Simulation summary

BEEF-vdW predicts that NbNiSi (space group Pnma) has a calculated electronic band gap of 0.00 eV.